Calculated properties

Rb2PaOs3O12 (C2, No. 5) by DFT (r2SCAN) -> formation energy per atom -1.8 eV/atom
MoO2Te (P-1, No. 2) by r2SCAN+U -> formation energy per atom -1.2 eV/atom
Ag2ThBr8 (C2/m, No. 12) by r2SCAN+rVV10 -> formation energy per atom -1.0 eV/atom
La8FeCu2 (C2/m, No. 12) by DFT (r2SCAN) -> formation energy per atom 0.1 eV/atom
C13H11BrO2 (P21, No. 4) by r2SCAN+rVV10 -> formation energy per atom -0.1 eV/atom
BaBiBSe4 (P21/m, No. 11) by r2SCAN+rVV10 -> formation energy per atom -0.9 eV/atom
LaY2HfN4 (P2/m, No. 10) by DFT (r2SCAN) -> formation energy per atom -1.8 eV/atom
Ta4ZnGeC2 (P-6m2, No. 187) by DFT (r2SCAN) -> formation energy per atom -0.5 eV/atom
Sr4MgIn (P4/mmm, No. 123) by DFT (r2SCAN) -> formation energy per atom -0.2 eV/atom
Sr2Ir3PtGe4 (P-4m2, No. 115) by DFT (r2SCAN) -> formation energy per atom -0.7 eV/atom
Ba6As3S (P21/c) by r2SCAN+rVV10 -> formation energy per atom -1.4 eV/atom
Ca2GaGe3 (Fmmm, No. 69) by DFT (r2SCAN) -> formation energy per atom -0.5 eV/atom
C18H14N4 (P-1, No. 2) by r2SCAN+rVV10 -> formation energy per atom 0.1 eV/atom
Hf4GaGe (I422, No. 97) by DFT (r2SCAN) -> formation energy per atom -0.6 eV/atom
Ba2Ag4Ga3Al (P-4m2) by DFT (r2SCAN) -> formation energy per atom -0.3 eV/atom
Zr3SeCl7 (P3m1, No. 156) by r2SCAN+rVV10 -> formation energy per atom -2.0 eV/atom